According to PBE, In4Ni8Re3Mn in No. 221 has an energy of formation of 0.2 eV per atom.
According to LAK, Li6GeMoO8 in No. 3 (remark: doubtful: it includes the strain energy of another functional's geometry) has an energy of formation of -2.3 eV per atom.
At the PBEsol level, Fe3Mn2 in No. 12 shows an energy of formation of 0.1 eV per atom.
According to PBE, Ti3Co3Si2Ge in P-6 has an energy of formation of -0.7 eV per atom.
According to LDA, RuHfPb2O6 in No. 123 (remark: doubtful: it includes the strain energy of another functional's geometry) has an energy of formation of -2.2 eV per atom.
According to PET-OMat-S (machine-learned potential), HgZnY2 in No. 225 has an energy of formation of -0.4 eV per atom.
According to PET-OMAD-S (machine-learned potential), Mg3NP in Pnma has an energy of formation of -0.8 eV per atom.
According to MACE-MPA-0 (machine-learned potential), GaInScZr3 in No. 156 has an energy of formation of -0.3 eV per atom.
At the PET-OMat-S (machine-learned potential) level, InMn2B2 in No. 65 shows an energy of formation of -0.2 eV per atom.
According to PBE, Ni2CdO4 in No. 227 (remark: doubtful: it includes the strain energy of another functional's geometry) has an energy of formation of -0.8 eV per atom.
At the SevenNet-l3i5 (machine-learned potential) level, GeSiN2O in No. 8 shows an energy of formation of -1.1 eV per atom.
According to PW91, SrSi6 in No. 63 has an energy of formation of -0.1 eV per atom.
According to r²SCAN+D3(BJ)-ATM, LaBr2Cl in No. 6 has an energy of formation of -2.6 eV per atom.
According to PBEsol, Ca2Rb2Cl5Br in No. 65 has an energy of formation of -2.2 eV per atom.
According to PBE, Si3Ge3N8 in C2 (remark: doubtful) has an energy of formation of -0.5 eV per atom.
At the SevenNet-0 (machine-learned potential) level, CoWB in No. 62 shows an energy of formation of -0.5 eV per atom.
At the PBE level, W3GeSi5 in Fmm2 shows an energy of formation of -0.3 eV per atom.
According to r²SCAN+rVV10, AlGa4B3N4As4 in No. 156 (remark: doubtful: it includes the strain energy of another functional's geometry) has an energy of formation of -0.3 eV per atom.
At the PET-OMat-S+D3(BJ) (machine-learned potential) level, W2Se3S in No. 8 shows an energy of formation of -0.7 eV per atom.
According to PBE, a 2D form of SnGe2Sb6Te12 has an energy of formation of -0.1 eV per atom.
At the rev-vdW-DF2 level, CuCo4Si7 in No. 215 (remark: doubtful: it includes the strain energy of another functional's geometry) shows an energy of formation of -0.4 eV per atom.
According to PBE, SnMg4SiO8 in No. 216 has an energy of formation of -2.4 eV per atom.
At the PBE level, TiHf2GeO8 in No. 1 shows an energy of formation of -2.9 eV per atom.
According to PBEsol, a 2D form of SnGeSb4Te4Se4 has an energy of formation of -0.2 eV per atom.
According to r2SCAN, Fe4NiPd3B8 in Cm has an energy of formation of -0.1 eV per atom.
At the PBE+D3(BJ) level, a sheet of Nb2CS2 in R-3m (1 layer) shows an energy of formation of -0.9 eV per atom.
According to r2SCAN, Ge4STe3 in Cm has an energy of formation of -0.1 eV per atom.
At the PET-OMat-S (machine-learned potential) level, Na2TaNbS6 in R3 shows an energy of formation of -0.9 eV per atom.
According to r2SCAN, TaScB4 in No. 47 (remark: doubtful: it includes the strain energy of another functional's geometry) has an energy of formation of -0.9 eV per atom.
According to PBE+D3(BJ), Sn4S5Se3 in No. 6 has an energy of formation of -0.5 eV per atom.
At the PBE+D3(BJ) level, a 2D form of In2SSe2 in No. 8 (1 layer thick) shows an energy of formation of -0.5 eV per atom.
At the PW91 level, Hf2MgO5 in No. 63 (remark: doubtful: it includes the strain energy of another functional's geometry) shows an energy of formation of -3.4 eV per atom.